DFT results

## Zr2AlSi2 (space group C2/c)
GGA-PBEsol results
remark: without LO-TO splitting
maximum zone-center phonon frequency (no LO-TO splitting): 442 cm-1